Calculations on the point defect Zn_{i} in c-zirconium(IV) nitride with r²SCAN yield a volume that one added Zn atom takes up of 31.9 Å³ and a change of the cell's net moment with one Zn atom added of 0.00 μB.

With r²SCAN, we obtain for the point defect Zn_{i} in Sc4C3 [I-43d, No. 220] a volume that one added Zn atom takes up of 24.4 Å³ and a change of the cell's net moment with one Zn atom added of 1.98 μB.

With r²SCAN, we obtain for the point defect Zn_{i} in ilmenite-type lithium niobate [R-3, No. 148] (remark: with one Li atom pushed out of its site) a volume that one added Zn atom takes up of 13.2 Å³.